Relaxed structures from a DFT study of Ca on Al's site next to Zr on Al's site in Al2O3 (R-3c)

They can include metastable forms, forms that only their symmetry keeps from distorting, and reference structures, such as a clean host or a free molecule. Many lattices were held, and may come from another functional. Learned potentials proposed many of the starting structures, and made any amorphous part.

A supercell with the defect (74 Al, 1 Ca, 114 O and 1 Zr atoms, charge +1, net moment 1 μB), relaxed in HSE06:
190
Lattice="4.7596 10.9917 -4.3321 7.1393 -9.6178 -4.3321 -11.8989 -1.374 -4.3321" pbc="T T T"
Al 0.057 -0.014 -11.071
Al 0.055 -2.779 -10.599
Al 2.407 1.393 -10.587
Al -2.371 1.499 -10.648
O -0.916 -4.14 -9.763
O -3.241 -3.134 -9.794
O 1.698 -2.88 -9.755
O -0.421 -1.251 -9.783
O -3.625 0.384 -9.808
O -0.748 1.269 -9.758
O 4.058 1.264 -9.751
O -3.107 2.922 -9.755
O -0.918 4.128 -9.753
O -3.109 5.403 -9.755
O -3.102 -5.491 -9.731
O 4.047 -1.26 -9.747
O 6.241 -0.003 -9.726
O 1.542 0.059 -9.726
O 1.654 2.862 -9.745
Ca -2.426 -1.304 -9.302
Al -4.757 -5.515 -8.911
Al 0.004 -5.5 -8.909
Al 2.391 -1.373 -8.914
Al 7.146 -1.411 -8.917
Al -4.72 2.828 -8.852
Al 0.002 2.75 -8.907
Al 4.761 2.753 -8.932
Al -2.394 6.875 -8.905
Al -4.756 -8.252 -8.425
Al -2.386 -4.163 -8.444
Al 2.404 -4.131 -8.438
Al 0.048 0.008 -8.434
Al 4.757 -0.013 -8.434
Al 9.542 -0.015 -8.433
Al 2.376 4.107 -8.426
Al -2.354 4.159 -8.436
Al -4.744 8.247 -8.434
Al -4.839 0.021 -8.345
O -3.836 -9.621 -7.582
O -1.655 -8.355 -7.573
O -6.424 -8.337 -7.598
O -4.041 -6.773 -7.57
O 0.727 -6.766 -7.578
O -6.22 -5.494 -7.592
O -1.451 -5.512 -7.576
O 3.31 -5.499 -7.587
O -4.042 -4.255 -7.567
O 0.763 -4.269 -7.59
O 5.491 -4.244 -7.587
O -1.563 -2.741 -7.581
O 7.853 -2.667 -7.633
O -6.451 -2.642 -7.596
O 3.119 -2.641 -7.593
O -3.991 -1.382 -7.562
O 0.955 -1.375 -7.564
O 5.688 -1.381 -7.584
O -6.452 -0.101 -7.562
O 3.13 -0.113 -7.57
O -1.602 0.033 -7.575
O 0.74 1.496 -7.577
O 5.479 1.495 -7.585
O 3.3 2.737 -7.59
O -6.212 2.758 -7.57
O -1.441 2.796 -7.585
O 8.039 2.764 -7.648
O -4.008 4.028 -7.579
O 0.739 4.008 -7.578
O 5.487 4.002 -7.572
O -6.394 5.605 -7.584
O -1.641 5.62 -7.586
O 3.117 5.593 -7.57
O -3.825 6.873 -7.586
O 0.929 6.856 -7.555
O -6.381 8.127 -7.63
O -1.653 8.134 -7.572
O -4.02 9.733 -7.585
O 10.44 -1.369 -7.544
O 7.914 -0.131 -7.538
O -4.036 1.513 -7.546
O 10.209 1.461 -7.496
Al 7.113 1.34 -6.866
Al 0.093 -2.808 -6.758
Al -2.388 -6.872 -6.739
Al 2.377 -6.861 -6.743
Al -7.145 -6.825 -6.748
Al -4.856 -2.801 -6.746
Al 4.747 -2.769 -6.749
Al 9.494 -2.799 -6.748
Al -7.149 1.391 -6.715
Al 2.38 1.361 -6.738
Al -2.362 1.486 -6.735
Al -4.735 5.5 -6.739
Al 0.004 5.487 -6.735
Al 4.77 5.497 -6.729
Al -2.381 9.615 -6.737
Al -4.753 -5.505 -6.258
Al -0.007 -5.511 -6.26
Al 4.763 -5.501 -6.261
Al 2.393 -1.374 -6.259
Al 7.088 -1.441 -6.268
Al -9.522 2.708 -6.251
Al 0.026 2.753 -6.253
Al 4.704 2.757 -6.309
Al -2.371 6.869 -6.261
Al 7.14 6.877 -6.262
Al 2.383 -9.615 -6.245
Al -7.159 -1.361 -6.248
Zr -2.366 -1.378 -6.247
Al -4.762 2.75 -6.225
Al 2.38 6.859 -6.24
O 4.036 -9.742 -5.408
O 6.399 -8.155 -5.399
O 1.645 -8.131 -5.417
O -0.924 -6.873 -5.411
O 3.832 -6.862 -5.431
O -3.104 -5.625 -5.406
O 1.644 -5.616 -5.413
O 6.409 -5.627 -5.414
O -5.527 -4.028 -5.421
O -0.713 -4.014 -5.398
O 4.024 -4.025 -5.424
O -3.378 -2.878 -5.366
O 1.496 -2.777 -5.423
O 6.179 -2.786 -5.423
O -8.063 -2.742 -5.417
O -10.238 -1.486 -5.416
O -5.504 -1.496 -5.395
O -0.567 -1.482 -5.367
O 4.032 -1.493 -5.425
O -7.873 0.117 -5.402
O 1.679 0.122 -5.406
O 6.41 0.128 -5.436
O -3.179 0.241 -5.362
O -10.45 1.344 -5.414
O -5.696 1.379 -5.4
O -0.917 1.39 -5.392
O 3.859 1.383 -5.418
O -7.867 2.628 -5.412
O 1.671 2.632 -5.412
O -3.097 2.679 -5.411
O -5.481 4.231 -5.418
O -0.716 4.229 -5.414
O 4.045 4.225 -5.414
O -3.282 5.495 -5.421
O 1.467 5.48 -5.416
O 6.222 5.507 -5.407
O -0.729 6.746 -5.428
O 4.034 6.76 -5.407
O 1.66 8.353 -5.412
O 6.421 8.352 -5.426
O 3.837 9.615 -5.404
O 6.381 2.706 -5.317
Al 4.736 -8.236 -4.601
Al 2.392 -4.137 -4.576
Al -9.522 -0.011 -4.565
Al 4.751 -0.015 -4.585
Al -2.366 4.138 -4.57
Al 2.384 4.119 -4.564
Al 4.784 8.246 -4.571
Al -2.361 -4.181 -4.533
Al -4.814 0.012 -4.531
Al 0.052 0.042 -4.53
Al 2.368 -6.854 -4.113
Al -4.779 -2.777 -4.067
Al 0.04 -2.757 -4.07
Al 4.745 -2.764 -4.11
Al -7.155 1.379 -4.08
Al -2.386 1.403 -4.061
Al 2.399 1.381 -4.086
Al 0.003 5.47 -4.102
Al 4.76 5.5 -4.084
O 3.106 -5.381 -3.256
O -1.643 -2.858 -3.26
O 3.107 -2.864 -3.256
O -4.025 -1.269 -3.258
O -1.458 -0.005 -3.256
O 3.3 0.002 -3.251
O 0.925 4.101 -3.255
O 3.112 5.367 -3.258
O 0.93 -4.132 -3.241
O 0.743 -1.26 -3.223
O -6.22 0 -3.236
O -4.038 1.266 -3.22
O 0.739 1.263 -3.238
O -1.644 2.861 -3.237
O 3.114 2.857 -3.242
Al -2.376 -1.38 -2.403
Al 2.39 -1.376 -2.406
Al 0.002 2.745 -2.399
Al 0.011 -0.009 -1.906
